{"compound": "Li4NbS2Cl3", "space_group": "P-6m2", "method": "HSE06+D3", "computed electronic band gap [eV]": 1.7}
{"compound": "Rb2TlAuS2", "space_group": "C2/c", "method": "r2SCAN+rVV10", "computed electronic band gap [eV]": 2.1}
{"compound": "KCu4Sb2", "space_group": "R-3m", "method": "r2SCAN", "computed electronic band gap [eV]": 0.0}
{"compound": "PdBr2", "space_group": "R-3m", "method": "HSE06", "computed electronic band gap [eV]": 1.7}
{"compound": "LuGeCl7", "space_group": "P-3", "method": "HSEsol", "computed electronic band gap [eV]": 6.0}
{"compound": "Hg3ZnSe4", "space_group": "I-42m", "method": "HSE06", "computed electronic band gap [eV]": 0.4}
{"compound": "KAl2F7", "space_group": "I4/mmm", "method": "HSE06", "computed electronic band gap [eV]": 7.3}
{"compound": "Ti2TaWC4", "space_group": "P6_3/mmc", "method": "r2SCAN", "computed electronic band gap [eV]": 0.0}
{"compound": "Cs2AgScF6", "space_group": "Fm-3m", "method": "HSE06", "computed electronic band gap [eV]": 5.7}
{"compound": "Zr2Mn3Co3Ir2", "space_group": "Imm2", "method": "r2SCAN", "computed electronic band gap [eV]": 0.0}
{"compound": "HfNiOsB", "space_group": "Pmma", "method": "r2SCAN", "computed electronic band gap [eV]": 0.0}
{"compound": "CaB4", "space_group": "Pnma", "method": "HSE06", "computed electronic band gap [eV]": 0.3}